| Crystal | Space group | Case | lab value | Functional | Remark | Result |
|---|---|---|---|---|---|---|
| triclinic C10H14O4Ni | P-1, #2 | - | - | HSE06 | - | calculated E_gap 3.8 eV |
| α-Na2UO4 | - | - | - | DD-r²SCANH+SOC | - | calculated E_gap 4.8 eV |
| monoclinic Ga8AsP3Sb4 | C2, #5 | - | - | r²SCAN | - | avg. NN distance at the Ga site (4 neighbors) 2.521 angstrom |
| baddeleyite-type TiO2 | P2_1/c, #14 | +3% strain along the [010] axis, no transverse cell relaxation | unstrained TiO2 (anatase, I41/amd): electron mass 1 m_e (approximate) | GGA-PBEsol | - | conduction-band effective mass 1.56 mₑ |
| trigonal Ba3Pb2Nb4O15 | P3m1, #156 | - | - | r²SCAN | - | E_f -2.9 eV/atom |
| hexagonal Na3Ba3Sb2Bi | P-62m, #189 | +3.6% shear, axes [11-20] and [0001] | - | HSE06 | - | conduction-band effective mass 0.15 mₑ |
| W2Ru5Pt | Amm2 | - | - | PET-OMat-S (machine-learned potential) | - | E_f -0.2 eV/atom |
| tetragonal CrFe2ZnN | P4/mmm, #123 | - | - | RPA@PBEsol | doubtful: it includes the strain energy of another functional's geometry | E_f -0.1 eV/atom |
| orthorhombic Ag2CoGeSe4 | Pmn2_1, #31 | UUDD spin arrangement | - | rev-vdW-DF2 | - | net spin moment 0.0 Bohr magnetons per atom |
| monoclinic Sc6InGaAl4N12 | Cm, #8 | - | - | GGA-PBEsol | - | mean atomic volume 13 Å^3/atom |
| rhombohedral Zn4Hg3Se3Te4 | R3m, #160 | ε_biax = +1% in the (0001) plane | - | GGA-PBEsol | - | energy difference ΔE with respect to the unstrained lattice 1.317 meV atom⁻¹; avg. in-plane stress (+ = tension) 0.801 GPa |
| tetragonal Mo3Cr2 | P4/mmm, #123 | +2.4% strain along the [001] axis, no transverse cell relaxation | - | r²SCAN | - | average distance from each atom to its closest neighbor 2.639 angstrom; shortest Mo nearest-neighbour distance 2.629 angstrom; longest Mo–X distance (X = first-shell neighbor) 3.338 angstrom |
| triclinic C6H14N4O4S2 | P-1, #2 | - | - | GW (G0W0@HSE06) | - | calculated direct gap E_g,dir 6.154 eV |
| triclinic C9H8INO2S | P-1, #2 | at 3 gigapascals | - | PET-MAD-S 1.6+D3(BJ) (machine-learned potential) | - | lowest zone-centre optic mode frequency (negative when imaginary) 54.32 cm^-1 |
| PtAuNiGa | P4/nmm | - | - | HSE06 | - | mean atomic volume 14 Å^3/atom |
| tetragonal CaWMnP2 | I-4m2, #119 | -2% uniaxial strain parallel to [100] | - | PET-OMat-S (machine-learned potential) | - | energy difference ΔE with respect to the unstrained lattice 0.426 meV atom⁻¹; σ (uniaxial, tension positive) -0.411 GPa |
| LuHfZr2N4 | P2/m | - | - | GGA-PBEsol | - | lowest zone-centre optic mode frequency (negative when imaginary) 124.7 cm^-1 |
| MnHg3Se4 | P-43m | +0.5% biaxial strain in the (111) plane | - | PBEsol+DMFT | - | largest paramagnetic-state d-shell local moment at long times 4.496 μB; largest instantaneous d-shell magnetic moment 4.540 μB |
| GaAl4P4As | R3m | - | - | mTASK | - | harmonic mean of the directional hole effective masses 0.387 mₑ |
| C11H15CuCl2N2O2 | P1 | at 2 GPa | - | LDA | - | calculated direct gap E_g,dir 0.587 eV |
| IrNiCu3Al5 | Cm | - | - | r²SCAN | - | shortest Al nearest-neighbour distance 2.428 angstrom; longest Al–X distance (X = first-shell neighbor) 2.960 angstrom |
| MgHg3S2Se2 | R3m | +2% biaxial strain in the (0001) plane | - | MS-B86bl | - | mean atomic volume 28 Å^3/atom |
| trigonal Nb2Co | P-3m1, #164 | in the unit cell of Nb2Ru | - | GGA-PBEsol | - | D(E) averaged from about 0.2 eV below to about 0.2 eV above E_F 0.921 states/eV per atom; spin polarization near the Fermi level 33.89 %; maximum spin magnetic moment on a single atom 1.107 μB |
| tetragonal Mg3HgAg2 | P4/mmm, #123 | - | - | GGA-PBEsol | doubtful | optical constant k at λ = 589 nm 5.047 |
| rhombohedral CAl4Cl6O | R3m, #160 | - | - | rVV10 | - | mean atomic volume 26 Å^3/atom |
| trigonal MgZn2SeTe2 | P3m1, #156 | - | - | GGA-PBEsol | - | density 4.907 g/cm^3; average distance from each atom to its closest neighbor 2.587 angstrom; length of lattice vector a 4.260 angstrom; c-axis lattice parameter 10.54 angstrom; avg. NN distance at the Mg site (4 neighbors) 2.678 angstrom |
| cubic Sr6In2O | Fm-3m, #225 | +0.5% uniaxial strain parallel to [111] | - | MACE-MPA-0 (machine-learned potential) | - | energy difference ΔE with respect to the unstrained lattice 0.131 meV atom⁻¹; σ (uniaxial, tension positive) 0.247 GPa |
| tetragonal LiAgCrO4 | I-4, #82 | in the unit cell of LiAgMoO4 | - | GGA-PBEsol | - | bulk modulus B_0 30 GPa |
| Sc2Se | P-3m1 | - | - | HSE06 | doubtful: it includes the strain energy of another functional's geometry | E_f -1.1 eV/atom |
| tetragonal Cs2MnCl5Br | I4mm, #107 | ++− spin pattern | - | r²SCAN | - | maximum spin magnetic moment on a single atom 3.034 μB; energy relative to the ferromagnetically initialized state -1.662 meV per Mn atom |
| hexagonal RhCo6Pt | P-6m2, #187 | - | - | r²SCAN+rVV10 | - | net spin moment 1.6 Bohr magnetons per atom |
| orthorhombic BaIr2Ga5 | Immm, #71 | +1.5% shear, axes [001] and [100] | - | GGA-PBEsol | - | calculated E_gap 0.0 eV |